Calculated properties

According to HSE06@PBE, CdCl₆K₂Pb in #123 has a computed band gap E_g of 1.72 eV.
According to DFT-PBEsol, C₃GeNb₃Sn in #25 (using the GePb₃C₃Sn cell parameters) has a computed band gap E_g of 0.00 eV.